{"formula": "rutile magnesium fluoride", "sg": "P4_2/mnm", "case": "substitutional N on the F site", "xc": "DD-RSH-CAM", "distance from the N atom to its nearest neighbour, F (charge +3) [Å]": 1.30, "displacement of the N atom from the lattice site (charge +3) [Å]": 1.68, "distance from the N atom to its nearest neighbour, F (charge +1) [Å]": 1.45, "displacement of the N atom from the lattice site (charge +1) [Å]": 0.78, "distance from the N atom to its nearest neighbour, Mg (charge 0) [Å]": 2.05, "displacement of the N atom from the lattice site (charge 0) [Å]": 0.13}